When SnSiGe₂ [Pmm2, orthorhombic] is calculated with GFN1-xTB (tight binding), the energy relative to the composition-weighted average of SnGe and SiGe in their Pmma forms is 27.43 meV atom⁻¹.